{"compound": "GeCo", "space_group": "Pm-3m, cubic", "system": "ferromagnetic configuration", "method": "r²SCAN", "net magnetization [μ_B/atom]": 0.47}
{"compound": "ThCN", "space_group": "C2/m, monoclinic", "system": "+2% (100) biaxial strain, out-of-plane dimension fixed", "method": "r²SCAN", "lowest zone-center optical phonon frequency (negative if imaginary) [1/cm]": 90.58, "mean clamped-ion dielectric constant": 6.348, "static refractive index n(0) averaged over directions": 2.520}